Simulation summary

Mn at the Ir/TiN coincidence phase boundary with (111) planes facing each other and Ti-terminated TiN, one solute atom per 1.02 nm², matched at 16:13 surface cells, rotated by 13.9°, TiN strained by 0.8% and 0.8% | r2SCAN (remark: not checked against measurements; an idealized interface, with no sites tried inside the TiN; the conductor would break within itself first) | fracture-surface segregation energy of a solute from a substitutional site in bulk Ir to the TiN fracture surface, negative if bound: 1.38 eV
Co-doped Ir Σ5 (310)[001] symmetric tilt grain boundary (fcc), one solute atom per 0.94 nm² | r2SCAN (remark: not checked against measurements) | ΔE_seg,FS from substitutional bulk Ir, minimum-energy site on either fracture surface, negative if bound: -0.71 eV